Calculated properties

formula; space group; system; functional; result; experimental value
Ca₂MgAg₄Al₃; #115; Ti_Ca defect, doped with 25% titanium; DFT-HSE06; "D(E) averaged from about 0.4 eV below to about 0.4 eV above E_F 0.345 states/eV per atom; electron spin polarization in an energy window around E_F -7.92 %; total spin moment per cell 1.336 Bohr magnetons; max. atomic spin moment m_s 1.457 Bohr magnetons"; -
Y₅Ge₂O₁₂; #12; -; TM; D(E) averaged from about 0.4 eV below to about 0.4 eV above E_F 0.650 states/eV per atom; -
Ti₅Te₈; #12; neutral V_Te defect (site 2 of 3), 26-atom supercell; DFT-HSE06; D(E) averaged from about 0.4 eV below to about 0.4 eV above E_F 0.470 states/eV per atom; -
WMo₂SnS₈; #187; Se_S defect (site 1 of 4), on 1 of 24 sublattice sites; rVV10; D(E) averaged from about 0.4 eV below to about 0.4 eV above E_F 0.085 states/eV per atom; -
CsCl-type IrAl; -; Pt_Ir defect, on 1 of 16 sublattice sites; DFT (LDA); D(E) averaged from about 0.4 eV below to about 0.4 eV above E_F 0.429 states/eV per atom; -
Fe₃Se₄; #148; -; BEEF-vdW; "D(E) averaged from about 0.4 eV below to about 0.4 eV above E_F 0.665 states/eV per atom; electron spin polarization in an energy window around E_F 3.11 %; max. atomic spin moment m_s 1.485 Bohr magnetons"; Fe3Se4 (monoclinic, pseudo NiAs type, C2/m): ordered moment 2.89 μB (powder, for Fe, 4.2 K, Fe(1) site, 2(c), neutron diffraction)
Ba₂CuO₄; #139; Au_Cu defect, on 1 of 5 sublattice sites; DFT-r2SCAN; D(E) averaged from about 0.4 eV below to about 0.4 eV above E_F 0.396 states/eV per atom; -
Sr₂Cu₃AuSn₄; #1; -; DFT-PBEsol; "D(E) averaged from about 0.4 eV below to about 0.4 eV above E_F 0.380 states/eV per atom; SrCu₂Sn₂–SrAu₂Sn₂ mixing energy (C2/m endmembers as reference) -0.115 meV per atom"; -